First-principles data

PBE0@PBE predicts that cubic perovskite CsCdF3 [Pm-3m] has a calculated bandgap energy of 6.2 eV.